Computed values

- bixbyite In2O3, V_In, charge 0, spin 1/2, on the In site with 6 O at a mean 2.19 Å, about C2 symmetry, nucleus: In with 6 O at 2.11 to 2.22 Å, 4.83 Å from the atom with the most spin, mean of 2 alike: r2SCAN on HSE06 geometries quadrupole coupling eQVzz/h of ¹¹⁵In -111 MHz, net spin on the atom (in its Voronoi cell) 0.001 electrons
- As2Se3 (amorphous): DD-PBE0 on r2SCAN+rVV10 cells (remark: a learned potential made the glass) computed gap with tail states 2.00 eV
- electron-impact dissociative attachment of InO(OH) gas forming In(OH) and O⁻: CCSD(T)//ωB97X-D3(BJ) (remark: not checked against measurements) thermochemical threshold energy at 0 K 0.99 eV
- As DB [one Al, one Ga, one In back-bonded] near the Al2O3/As-terminated In0.5Ga0.5As(001) interface, 1.1 Å into the In0.5Ga0.5As from interface 1, the upper As-terminated (001) face of In0.5Ga0.5As against Al2O3, total charge 0, reaction: among the atoms of As• + HF, a step that breaks F-H and forms As-H: r2SCAN + transition-state theory with a kT/h prefactor (remark: one path at one site in one model; a more direct path may be much lower; not checked against measurements) log10 of the zero-point-corrected reverse rate per second (at 125 °C) 4.2, log10 of the zero-point-corrected reverse rate per second (at 400 °C) 8.0